Task: estimate the r²SCAN result for the (110) surface plane of Cu3Au-type NaPb3 (terminated by a half layer of Pb over NaPb).
Answer: tensile surface stress averaged over directions 0.4 N/m

Task: estimate the r²SCAN result for the (101) surface plane of HfTaMn2 (space group P4/mmm, No. 123) (terminated by a half layer of Ta over Mn).
Answer: tensile surface stress averaged over directions 0.6 N/m

Task: estimate the r²SCAN result for the (111) surface plane of V6CoGa (space group Pm-3, No. 200) (terminated by a half layer of Ga over 3 V).
Answer: tensile surface stress averaged over directions 2.2 N/m

Q: What does r²SCAN give for the (110) surface of Sr3Ru2O7 (space group Ccce) (ending in O (out of SrO2) over SrO (out of SrO2) and O)?
A: The tensile surface stress averaged over directions is 0.9 N/m.